Calculated properties

SrZn4Ge3 (P4/mmm) / DFT-PBEsol / elastic stiffness constant C33: 100.2 GPa / elastic stiffness constant C44: 28.13 GPa / isotropic Poisson ratio (VRH): 0.344 / longitudinal wave velocity of the polycrystalline aggregate: 3.963 km/s / shear sound speed (polycrystalline): 1.933 km/s / ΘD (elastic): 242.7 K
Sc4Ag2PdAl (No. 166) / DFT-PBEsol / elastic stiffness constant C33: 175.6 GPa / elastic stiffness constant C44: 33.22 GPa / isotropic Poisson ratio (VRH): 0.335 / longitudinal wave velocity of the polycrystalline aggregate: 4.960 km/s / shear sound speed (polycrystalline): 2.472 km/s / ΘD (elastic): 310.6 K
TaPt6Sn (No. 123) / DFT-r2SCAN / elastic stiffness constant C33: 317.9 GPa / elastic stiffness constant C44: 56.50 GPa / isotropic Poisson ratio (VRH): 0.363 / longitudinal wave velocity of the polycrystalline aggregate: 4.173 km/s / shear sound speed (polycrystalline): 1.934 km/s / ΘD (elastic): 257.2 K
SnSi4 (No. 141) / DFT-PBEsol / elastic stiffness constant C33: 128.1 GPa / elastic stiffness constant C44: 58.24 GPa / isotropic Poisson ratio (VRH): 0.245 / Vickers hardness (empirical model): 7.337 GPa / longitudinal wave velocity of the polycrystalline aggregate: 6.503 km/s / shear sound speed (polycrystalline): 3.780 km/s
LaBi (No. 123), at the lattice parameters of LaSb / DFT-r2SCAN / elastic stiffness constant C33: 112.7 GPa / elastic stiffness constant C44: 0.55 GPa / isotropic Poisson ratio (VRH): 0.409
Mo6SnSi (P4/mmm) / DFT-HSE06 / elastic stiffness constant C33: 310.3 GPa / elastic stiffness constant C44: 112.7 GPa / isotropic Poisson ratio (VRH): 0.364 / longitudinal wave velocity of the polycrystalline aggregate: 5.952 km/s / shear sound speed (polycrystalline): 2.751 km/s / ΘD (elastic): 370.3 K
RuNi3Al4 (P4/mmm) / DFT-HSE06 / elastic stiffness constant C33: 291.7 GPa / elastic stiffness constant C44: 125.9 GPa / isotropic Poisson ratio (VRH): 0.282 / longitudinal wave velocity of the polycrystalline aggregate: 6.880 km/s / shear sound speed (polycrystalline): 3.792 km/s / ΘD (elastic): 548.0 K
TiIr2Al5 (I4/mmm) / DFT-PBEsol / elastic stiffness constant C33: 218.8 GPa / elastic stiffness constant C44: 96.25 GPa / isotropic Poisson ratio (VRH): 0.238 / longitudinal wave velocity of the polycrystalline aggregate: 5.859 km/s / shear sound speed (polycrystalline): 3.436 km/s / ΘD (elastic): 461.9 K
Hf2Co (No. 140) / DFT-PBEsol / elastic stiffness constant C33: 218.6 GPa / elastic stiffness constant C44: 34.97 GPa / isotropic Poisson ratio (VRH): 0.391
LaCdPS (R-3m) / DFT-PBEsol / elastic stiffness constant C33: 98.19 GPa / elastic stiffness constant C44: 31.68 GPa / isotropic Poisson ratio (VRH): 0.311 / longitudinal wave velocity of the polycrystalline aggregate: 4.377 km/s / shear sound speed (polycrystalline): 2.290 km/s / ΘD (elastic): 264.5 K
Ti2N2S (P-3m1) / DFT-r2SCAN / elastic stiffness constant C33: 298.6 GPa / elastic stiffness constant C44: 105.3 GPa / isotropic Poisson ratio (VRH): 0.293 / longitudinal wave velocity of the polycrystalline aggregate: 8.332 km/s / shear sound speed (polycrystalline): 4.505 km/s / ΘD (elastic): 651.9 K
TiTa2Al2 (P4/mbm) / DFT-r2SCAN / elastic stiffness constant C33: 235.3 GPa / elastic stiffness constant C44: 147.6 GPa / isotropic Poisson ratio (VRH): 0.227 / longitudinal wave velocity of the polycrystalline aggregate: 5.790 km/s / shear sound speed (polycrystalline): 3.440 km/s / ΘD (elastic): 443.2 K
LaIr2Ga2 (No. 139) / DFT-HSE06 / elastic stiffness constant C33: 186.6 GPa / elastic stiffness constant C44: 59.08 GPa / isotropic Poisson ratio (VRH): 0.277 / longitudinal wave velocity of the polycrystalline aggregate: 4.274 km/s / shear sound speed (polycrystalline): 2.373 km/s / ΘD (elastic): 295.9 K
ScPt5As (No. 123), at the lattice parameters of ScPt5P / DFT-r2SCAN / elastic stiffness constant C33: 361.2 GPa / elastic stiffness constant C44: 95.04 GPa / isotropic Poisson ratio (VRH): 0.338 / longitudinal wave velocity of the polycrystalline aggregate: 4.776 km/s / shear sound speed (polycrystalline): 2.363 km/s / ΘD (elastic): 316.4 K
CsAgO (I4/mmm), on the lattice of CsAuO / DFT-PBEsol / elastic stiffness constant C33: 46.75 GPa / elastic stiffness constant C44: 5.31 GPa / isotropic Poisson ratio (VRH): 0.337 / longitudinal wave velocity of the polycrystalline aggregate: 2.608 km/s / shear sound speed (polycrystalline): 1.294 km/s / ΘD (elastic): 145.8 K
K2CeF6 (No. 189) / DFT-PBEsol / elastic stiffness constant C33: 119.4 GPa / elastic stiffness constant C44: 15.07 GPa / isotropic Poisson ratio (VRH): 0.311 / longitudinal wave velocity of the polycrystalline aggregate: 4.293 km/s / shear sound speed (polycrystalline): 2.250 km/s / ΘD (elastic): 303.2 K
YInOSe2 (No. 129) / DFT-PBEsol / elastic stiffness constant C33: 114.4 GPa / elastic stiffness constant C44: 21.72 GPa / isotropic Poisson ratio (VRH): 0.310 / longitudinal wave velocity of the polycrystalline aggregate: 4.489 km/s / shear sound speed (polycrystalline): 2.354 km/s / ΘD (elastic): 285.3 K
Sc2BiSbO6 (No. 146) / DFT-r2SCAN / elastic stiffness constant C33: 72.80 GPa / elastic stiffness constant C44: 29.84 GPa / isotropic Poisson ratio (VRH): 0.144 / longitudinal wave velocity of the polycrystalline aggregate: 4.012 km/s / shear sound speed (polycrystalline): 2.587 km/s / ΘD (elastic): 346.6 K
Rb2AgCoCl6 (P-3m1) / DFT-r2SCAN / elastic stiffness constant C33: 31.47 GPa / elastic stiffness constant C44: 1.88 GPa / isotropic Poisson ratio (VRH): 0.302
LiGaGeO4 (I-4) / DFT-PBEsol / elastic stiffness constant C33: 108.0 GPa / elastic stiffness constant C44: 51.90 GPa / isotropic Poisson ratio (VRH): 0.274 / longitudinal wave velocity of the polycrystalline aggregate: 4.980 km/s / shear sound speed (polycrystalline): 2.778 km/s / ΘD (elastic): 397.3 K
InAl3N4 (No. 160) / DFT-PBEsol / elastic stiffness constant C33: 397.2 GPa / elastic stiffness constant C44: 74.44 GPa / isotropic Poisson ratio (VRH): 0.281 / Vickers hardness (empirical model): 13.87 GPa / longitudinal wave velocity of the polycrystalline aggregate: 8.209 km/s / shear sound speed (polycrystalline): 4.527 km/s
La2PdPtGa4Al8 (No. 139) / DFT-PBEsol / elastic stiffness constant C33: 163.8 GPa / elastic stiffness constant C44: 59.08 GPa / isotropic Poisson ratio (VRH): 0.271 / longitudinal wave velocity of the polycrystalline aggregate: 5.307 km/s / shear sound speed (polycrystalline): 2.975 km/s / ΘD (elastic): 372.1 K
Na5PO4Te (No. 129) / DFT-PBEsol / elastic stiffness constant C33: 43.16 GPa / elastic stiffness constant C44: 19.41 GPa / isotropic Poisson ratio (VRH): 0.292 / longitudinal wave velocity of the polycrystalline aggregate: 4.569 km/s / shear sound speed (polycrystalline): 2.475 km/s / ΘD (elastic): 308.6 K
Pd5Cu3 (P4/mmm), on the lattice of Au5Cu3 / DFT-r2SCAN / elastic stiffness constant C33: 106.8 GPa / elastic stiffness constant C44: 52.08 GPa / isotropic Poisson ratio (VRH): 0.331 / longitudinal wave velocity of the polycrystalline aggregate: 3.719 km/s / shear sound speed (polycrystalline): 1.867 km/s / ΘD (elastic): 251.1 K